{"compound": "perovskite phase of SrHfO3", "system": "biaxially strained (111) film, ε = -2%, space group P21/c", "method": "r2SCAN+rVV10", "remark": "not checked against measurements", "oxygen character of the valence-band-edge states": 0.93, "hafnium character of the valence-band-edge states": 0.06, "Hf character of the CBM": 0.81, "Sr character of the CBM": 0.12, "O character of the CBM": 0.07}
{"compound": "TiO2 (anatase, 8 f.u. cell, 2 Si in place of Ti)", "system": "SQS, no configurational averaging, zero stress, space group: C2/m", "method": "r2SCAN+rVV10", "remark": "not checked against measurements", "oxygen character of the valence-band-edge states": 0.97, "Ti character of the CBM": 0.98}
{"compound": "rutile-type TiO2 with 1 La on the Ti sublattice and 1 Cl on the O sublattice per 8-formula-unit cell", "system": "most stable arrangement identified, unstressed, Imm2 (No. 44)", "method": "r2SCAN+rVV10", "remark": "not checked against measurements", "oxygen character of the valence-band-edge states": 0.97, "Ti character of the CBM": 0.93, "O character of the CBM": 0.06}
{"compound": "perovskite NaTaO3", "system": "(001) film at +1% biaxial strain, space group P21/m", "method": "r2SCAN+rVV10", "remark": "not checked against measurements", "oxygen character of the valence-band-edge states": 0.99, "Ta character of the CBM": 0.95, "O character of the CBM": 0.05}
{"compound": "rutile TiO2 with 2 Y for Ti and 1 Mo for Ti in 8 formula units", "system": "lowest arrangement found, stress-free, space group Imm2", "method": "r2SCAN+rVV10", "remark": "not checked against measurements", "oxygen character of the valence-band-edge states": 0.97, "Ti character of the CBM": 0.59, "Mo character of the CBM": 0.25, "O character of the CBM": 0.13}
{"compound": "Sc-doped anatase TiO2 with 2 Sc on the Ti sublattice and 2 H at interstitial sites per 8 f.u.", "system": "energetically most favorable arrangement found, stress-free cell (P-1)", "method": "r2SCAN+rVV10", "remark": "not checked against measurements", "oxygen character of the valence-band-edge states": 0.97, "Ti character of the CBM": 0.97}
{"compound": "TiO2 (rutile)", "system": "unstressed P42/mnm structure", "method": "r2SCAN+rVV10", "remark": "not checked against measurements", "oxygen character of the valence-band-edge states": 0.97, "Ti character of the CBM": 0.96}
{"compound": "perovskite CaTiO3 with 2 La for Ca and 1 Ca vacancy in 8 formula units", "system": "lowest arrangement found, stress-free, space group Pmm2", "method": "r2SCAN+rVV10", "remark": "not checked against measurements", "oxygen character of the valence-band-edge states": 0.95, "Ti character of the CBM": 0.93}
{"compound": "In/Ta co-substituted rutile TiO2 (2 In and 2 Ta per 8 f.u., each replacing one Ti)", "system": "lowest arrangement found, stress-free, space group Ima2", "method": "r2SCAN+rVV10", "remark": "not checked against measurements", "oxygen character of the valence-band-edge states": 0.99, "Ti character of the CBM": 0.71, "In character of the CBM": 0.12, "Ta character of the CBM": 0.09, "O character of the CBM": 0.08}
{"compound": "rock-salt MgO with 2 Be for Mg in 16 formula units", "system": "one quasi-random cell, (001) film at +2% biaxial strain, space group P1", "method": "r2SCAN+rVV10", "remark": "not checked against measurements", "oxygen character of the valence-band-edge states": 0.98, "O character of the CBM": 0.50, "Mg character of the CBM": 0.40, "Be character of the CBM": 0.10}
{"compound": "TiO2 (rutile)", "system": "(101) film strained by 25% of its lattice mismatch with SnO2, P1 phase", "method": "r2SCAN+rVV10", "remark": "not checked against measurements; its symmetry isn't settled", "oxygen character of the valence-band-edge states": 0.96, "Ti character of the CBM": 0.96}
{"compound": "rutile-type TiO2 with 1 Al on the Ti sublattice and 1 F on the O sublattice per 8-formula-unit cell", "system": "epitaxial (110) film at a biaxial strain of +2%, most stable of the arrangements tested, P1 structure", "method": "r2SCAN+rVV10", "remark": "not checked against measurements", "oxygen character of the valence-band-edge states": 0.97, "Ti character of the CBM": 0.96}